amorphous InGaZnO_x (In/Ga/Zn molar ratio 1/4/1), O atom (neighbours Ga at 1.84 Å (which has 4 O), Ga at 1.89 Å (3 O), In at 2.13 Å (6 O); 3.03 Å from the defect) at an O vacancy (charge +1; the missing O was bonded to 1 In and 2 Ga; nearest metals Ga at 1.8 Å, Ga at 2.0 Å, In at 3.1 Å, Ga at 3.2 Å and Zn at 3.3 Å) by HSE06 on r²SCAN geometries (remark: a learned potential made the glass; this form is never the stable one in HSE06) => s-orbital spin population in the atom's PAW sphere 0.008 electrons, atomic p spin population (PAW sphere) 0.060 electrons
clean C54-TiSi2(001) surface, MoO2Cl2 adsorbed on a full inhibitor layer of butanal (bound by butanal → C4H7O* + H*; 3.8 per nm²), less one molecule per cell,, 1.57 nm² cell by transition-state theory on r²SCAN+rVV10 (remark: not checked against measurements; the slab has a lower form; with estimated vibrations) => Arrhenius parameter Ea of molecular desorption at 400 °C 3.29 eV, base-10 logarithm of the Arrhenius A factor for non-dissociative desorption in s⁻¹ at 400 °C 17.9, log10 of the molecular desorption rate constant in s⁻¹ at 250 °C -13.8, log10 of the molecular desorption rate constant in s⁻¹ at 400 °C -6.7, log10 of the molecular desorption rate constant in s⁻¹ at 550 °C -2.3
reaction HfF4(C2H4)(g) + e⁻ → HfF4⁻(g) + C2H4⁺(g) + e⁻ by r²SCAN-D4//ωB97X-D3(BJ) (remark: not checked against measurements) => 0 K thermochemical threshold energy 10.10 eV
amorphous In-Ga-Zn oxide (In:Ga:Zn = 3:1:1), O atom (neighbours Ga at 1.84 Å (which has 5 O), In at 2.08 Å (6 O), In at 2.14 Å (6 O)), defect-free, quenched sample 1 by r²SCAN ΔSCF (remark: not checked against measurements; a learned potential made the glass) => O 1s core-level binding energy shift relative to the O average in the defect-free film -0.27 eV